When La2ScAlO6 [Pm] is calculated with WC, the calculated bandgap energy is 3.92 eV. When LiCaHGeO4 [P21] is calculated with PBE0@PBE, the calculated bandgap energy is 6.56 eV. We ran r2SCAN+SOC on SnHfSrBaO6 [Pmmm, orthorhombic] (uniaxial [010] strain of -1.6%) and found that its calculated bandgap energy is 4.36 eV. We ran GGA-PBE on Hg2CaSb2 [I4/mmm, tetragonal] (pressure: 8 GPa) and found that its calculated bandgap energy is 0.00 eV. We ran GGA-PBE on Zn2CdMg3O6 [Cm, monoclinic] (+1% (001) biaxial strain) and found that its calculated bandgap energy is 1.37 eV. When TiHf3C4 [Cmmm, orthorhombic] is calculated with GGA-PBEsol, the calculated bandgap energy is 0.00 eV. We ran GGA-PBE on SiO2 [C2/c] (-0.75% biaxial strain in the (001) plane) and found that its calculated bandgap energy is 5.57 eV. Measurements on unstrained SiO2 (amorphous, fused silica) find a band gap of 9.0 eV (298 K). We ran GGA-PBEsol on Na3As [P63/mmc] (remark: doubtful: the gap is so narrow that the bands may be crossed or inverted) and found that its calculated bandgap energy is 0.13 eV. We ran vdW-DF2 on Ga3Sc2AlN6 [P3m1, trigonal] ([0001] axis strained by +2%, remaining dimensions unchanged) and found that its calculated bandgap energy is 1.31 eV. We ran GW (G0W0@LDA) on 2H-WTe2 (uniaxial [1-100] strain of +0.75%) and found that its calculated bandgap energy is 1.10 eV. Measurements on WTe2 (1T') find a band gap of 0.06 eV (monolayer, film, epitaxial, approximate, spin-orbit gap, STS and ARPES). When SiCO4 [Cmmm, orthorhombic] is calculated with LDA, the calculated bandgap energy is 1.89 eV. We ran WC on Sn2CdMgP4 [I-4, tetragonal] and found that its calculated bandgap energy is 0.84 eV. We ran r²SCAN on Cd2MgSe3 [Cmc21, orthorhombic] and found that its calculated bandgap energy is 1.75 eV. We ran LDA on ZrTaSi2 [Pmmn] and found that its calculated bandgap energy is 0.00 eV. We ran r2SCANh on Hf4CP4 [I4/mmm] (-2.4% biaxial strain in the (001) plane) (remark: doubtful: the step to a band edge, which was taken from another method's bands, may not hold here) and found that its calculated bandgap energy is 0.00 eV. When MoW3S5Se3 [Pm, monoclinic] (pressure: 2 GPa) is calculated with PBE0@PBE, the calculated bandgap energy is 1.91 eV.